Calculated properties

compound; space group; case; method; result
BSc3Sn; No. 221; constrained to the Sc3BPb lattice; PET-MAD-S 1.6 (machine-learned potential); frequency of the lowest Γ-point optical mode (negative values denote imaginary frequencies) 121.5 cm⁻¹
Mo2ReS8W; No. 156; (0001) biaxial strain, ε = -1%; PBE+D3(BJ); "density of electronic states g(E) within roughly 0.4 eV on either side of the Fermi level 0.246 states/eV per atom; highest spin moment of any atom 0.000 μ_B; energy relative to the unstrained structure 2.275 meV per atom; average in-plane stress (tensile positive) -2.115 GPa"